CO-precovered Mo(110) (10.7 CO per nm²) with adsorbed N₂O, surface cell area 1.12 nm² by RPBE//rev-vdW-DF2 (remark: the same calculation in rev-vdW-DF2 missed its lab check on clean surfaces; an adsorbed state may be short-lived) → chemisorption or physisorption energy (negative if bound) 0.49 eV
Rh(EtCp)(chd) adsorbed on Rh(211) precovered with 7.9 NH per nm², 1.78 nm² cell, chd: 1,3-cyclohexadiene by RPBE//rev-vdW-DF2 (remark: the same calculation in rev-vdW-DF2 missed its lab check on clean surfaces) → chemisorption or physisorption energy (negative if bound) 0.82 eV